Computed values

(110)-oriented B2 nickel monoaluminide surface, top layer NiAl, then NiAl
functional: r²SCAN
outer atoms move out from slab middle (Ni): -0.11 Å
outer atoms move out from slab middle (Al): 0.07 Å

(100)-oriented ErTiSi surface [No. 129], top layer ErTiSi, then ErTiSi
functional: r²SCAN
surface energy: 1.73 J/m²

MgZn2(AsO4)2 [No. 14], F_O, site 4e at 0.28 0.64 0.46
functional: r2SCAN with HSE06 band edges
zero phonon line (hole capture at charge -1): 3.24 eV
relaxation energy (hole capture at charge -1): 1.48 eV
mean phonon energy (hole capture at charge -1): 47 meV
lower bound on the Huang Rhys factor (hole capture at charge -1): 31.6
classical barrier to nonradiative capture (hole capture at charge -1): 0.53 eV
emission peak if radiative (hole capture at charge -1): 1.77 eV

(10-1)-oriented SrVHTeO6 surface [No. 14], top layer O, then O (out of VO), Sr (out of SrO), O (out of SrO), Te, V (out of VO), HO and O, from the bulk band edges
functional: r²SCAN
electron affinity: 2.78 eV